compound; space group; functional; calculated direct band gap [eV]
Ag1 Br1 In2 S3; Imm2; DFT (r2SCAN); 1.52
Br4 Cd1 Rb2; I4/mmm; hybrid DFT (HSE06); 3.92
Be1 F3 Na1; P21/c; hybrid DFT (HSE06); 9.62
Pb1 Se3 Zr1; Pnma; DFT (r2SCAN); 1.00